First-principles data

At the DFT-r2SCAN level, the (1̄11) surface plane of triclinic Ag₈Ga₇AlO₁₆ (P1) (remark: may be polar) shows a specific surface energy of 0.96 J/m².
At the r2SCAN+rVV10 level, the (130) surface plane of orthorhombic Ag₂S (Cmcm) shows a specific surface energy of 0.65 J/m².
According to DFT-r2SCAN, the (011) surface of olivine-type Mg2SiS4 (Pnma) has a specific surface energy of 0.63 J/m².
According to r2SCAN+rVV10, the (110) surface plane of tetragonal SnGe₂Si (I4̄2d) has a specific surface energy of 1.21 J/m².
According to DFT-r2SCAN, the (10-1) surface of GaB15As8P8 (C2) has a specific surface energy of 1.85 J/m².
At the r2SCAN+rVV10 level, the (011) surface plane of beta-K2SO4-type Ba₂SiO₄ shows a specific surface energy of 1.02 J/m².
At the DFT-r2SCAN level, the (331) surface plane of B1 AgF shows a specific surface energy of 0.39 J/m².
According to DFT-r2SCAN, the (100) surface plane of tetragonal ZrCuZn₅ (P4/mmm) has a specific surface energy of 1.45 J/m².
At the DFT-r2SCAN level, the (210) surface plane of cubic BaSr₇Ti₈O₂₄ (Pm3̄m) shows a specific surface energy of 1.45 J/m².
At the r2SCAN+rVV10 level, the (121) surface plane of tetragonal Cd₂SnSiAs₄ (I4̄) shows a specific surface energy of 0.82 J/m².
According to DFT-r2SCAN, the (011) surface of Ca3Ag3In8 (Immm) has a specific surface energy of 0.72 J/m².
According to DFT-r2SCAN, the (001) surface plane of orthorhombic Co₇Ge (Pmm2) has a specific surface energy of 1.86 J/m².
According to r2SCAN+rVV10, the (001) surface plane of PbFCl-type NdOCl has a specific surface energy of 0.41 J/m².
At the DFT-r2SCAN level, the (101̄4) surface plane of rhombohedral LiBe₄P₃ (R3̄m) shows a specific surface energy of 0.55 J/m².
At the DFT-r2SCAN level, the (312) surface plane of tetragonal LaAl₁₁ (I4₁/amd) shows a specific surface energy of 0.91 J/m².
According to DFT-r2SCAN, the (221) surface plane of tetragonal Zr₂Zn₂In (P4/mbm) (remark: perhaps lowered by a distortion) has a specific surface energy of 1.62 J/m².
At the r2SCAN+rVV10 level, the (111) surface plane of monoclinic Al₂Ge₂O₇ (C2/c) shows a specific surface energy of 1.61 J/m².
At the DFT-r2SCAN level, the (118) surface plane of tetragonal Ca₂Pt₇AlAs₃ (I4̄m2) shows a specific surface energy of 1.10 J/m².
At the DFT-r2SCAN level, the (112) surface of NbVP (Pnma) shows a specific surface energy of 2.07 J/m².
At the DFT-r2SCAN level, the (100) surface plane of monoclinic GePN₃ (P2₁) shows a specific surface energy of 1.36 J/m².
According to DFT-r2SCAN, the (201) surface of Ti2Te (Pnma) has a specific surface energy of 1.05 J/m².
At the r2SCAN+rVV10 level, the (102) surface plane of orthorhombic ScTe₂ (Pnma) (remark: may be polar) shows a specific surface energy of 0.47 J/m².
According to DFT-r2SCAN, the (202̄1) surface plane of hexagonal NdP₃O₉·3H₂O (P6̄) has a specific surface energy of 0.47 J/m².
At the r2SCAN+rVV10 level, the (100) surface of zinc-blende CdS (F-43m) shows a specific surface energy of 0.74 J/m².